DFT results

| compound | symmetry | system | functional | remark | result |
|---|---|---|---|---|---|
| rutile-phase GeO2 (space group P42/mnm) with 4.17% of the Ge atoms replaced by W (1.5×10²¹ cm⁻³) | - | periodic array of neutral dopants, undoped r2SCAN lattice, site symmetry mmm, no SOC | HSE06 on r²SCAN geometries | not checked against measurements; another form is close in energy, and other methods may prefer it | total magnetization per dopant atom 2 μB; site-projected magnetic moment of W 1.55 μB; magnetization on the sites adjacent to W 0.03 μB |
| non-crystalline In–Ga–Zn oxide with [In]:[Ga]:[Zn] = 4:1:1 | - | In atom (neighbours O at 2.07, 2.11, 2.22, 2.22, 2.26 and 2.30 Å; nearest metal Ga at 3.06 Å; 2.69 Å from the defect) at interstitial H (charge +1; as a hydroxyl; nearest metals In at 2.4 Å, In at 2.6 Å, In at 2.7 Å, Ga at 2.8 Å and Ga at 2.8 Å) | HSE06 ΔSCF on r²SCAN geometries | not checked against measurements; a learned potential made the glass; includes a lasting rearrangement of the glass; without the cell's charged background, about 0.2 eV higher per unit of positive charge | In 3d XPS binding energy shift vs. the mean over In atoms in the defect-free film 0.24 eV |
| α-cristobalite SiO2(101) with a single-silanol surface concentration of 4.9 × 10¹⁴ cm⁻² | - | reaction O-Ti(OtBu)3* + H2O → O-Ti(OH)(OtBu)2* + tBuOH (co-reactant's ligand exchange; following O-H* + Ti(OtBu)4 → O-Ti(OtBu)3* + tBuOH; the grafted Ti is bonded to one O of the surface), cell area 1.63 nm² | RPBE//r²SCAN+rVV10 | not checked against measurements | energy of adsorption of the unreacted species (exothermic taken as negative) -0.33 eV; overall reaction energy ΔE (isolated reactants → isolated products) -0.29 eV; reaction energy at the best site found, after byproduct desorption and relative to the separated reactants -0.28 eV; relative energy of the adsorbed product state before desorption (separated reactants = 0) 0.41 eV; energy of desorption of the volatile reaction product -0.70 eV |
| InGaZnO4 (R3m) with Se on 1.56% of the O sites (7.7×10²⁰ cm⁻³) | - | crystal with Ga and Zn in separate layers, periodic array of neutral dopants, site beside 1 Ga and 3 Zn, at the undoped r2SCAN lattice, site symmetry 3m, no spin-orbit coupling | TASK on r²SCAN geometries | not checked against measurements | calculated energy gap of the pure host crystal 2.672 eV |
| SiO2 on Si(001) (model 3) | - | Si dangling bond (backed by three Si, a centre of the Pb family) near the interface, 0.9 Å into the Si from interface 1, total charge +1, reaction: Si-F → bare Si + F in a nearby bond | HISS | one path at one site in one model; more than one step, with one saddle converged; not checked against measurements | ΔE_TS vs. neutral passivated site and a hole at the Si valence band maximum 3.29 eV |
| adsorption structure of GeH4 on bare, non-hydroxylated m-HfO2(001) | - | molecular adsorption, coverage 0.95 nm⁻² | rev-vdW-DF2//r²SCAN+rVV10 | not checked against measurements; the surface is metastable, as it has a lower form; at best metastable, as a reacted form is lower in r2SCAN+rVV10 | adsorbate binding energy E_b (more negative = stronger binding) -0.43 eV |
| 3C-SiC | F-43m | B on Si's site next to C on Si's site, 3C polytype, charge 0, spin 1/2, about Cs symmetry, nucleus: C with 1 C at 1.57 Å and 2 Si at 1.91 Å, with the most spin | HSE06 | - | isotropic ¹³C hyperfine coupling constant 98.9 MHz; b(¹³C) (where A∥ = a + 2b) 60.7 MHz; spin-up minus spin-down electron count in the atom's Voronoi cell 0.667 electrons; s-projected spin magnetization within the atom's PAW sphere 0.026 electrons; atomic p spin population ρ_p (PAW sphere) 0.341 electrons |
| 2H-moly disulfide | - | V(S)–H(i) pair, 2H polytype, at the measured lattice, charge -1, C3v symmetry, local vibrational mode: the 2nd highest of 2, 2-fold degenerate | PBEsol | - | harmonic vibrational wavenumber 579 cm⁻¹ |